We ran r²SCAN+U on the orthorhombic Co₂(SeO₃)F₂(001) surface in Pnma, #62 (Se-terminated, with 2 O (out of O₂F₂), 2 F (out of O₂F₂), O and 4 Co beneath) and found that its surface energy σ is 0.53 J/m².